| Formula | Space group | Method | Resistivity times mean free path along worst axis [×10⁻¹⁶ Ω m²] |
|---|---|---|---|
| Pd$_{5}$Mg$_{3}$ | Cmmm, no. 65 | r²SCAN | 15.4 |